Simulation summary

When ordered Pb-for-Si substitution (1 per 16 Si sites) in elemental silicon (Si) (Fd-3m, #227) (neutral Si15Pb supercell, space group F-43m, (111)[11-2] shear, all other stress components relaxed) is calculated with r2SCAN, the distance between the Si-Pb neighbours that the load stretches most (at 17.5% shear strain) is 2.580 Å, the distance between the Si-Pb neighbours that the load stretches most (at 21% shear strain) is 2.598 Å, the distance between the Si-Pb neighbours that the load stretches most (at 24.5% shear strain) is 2.615 Å, the distance between the Si-Pb neighbours that the load stretches most (at 28% shear strain) is 2.634 Å, the distance between the Si-Pb neighbours that the load stretches most (at 31.5% shear strain) is 2.656 Å and the distance between the Si-Pb neighbours that the load stretches most (at 35% shear strain) is 2.680 Å.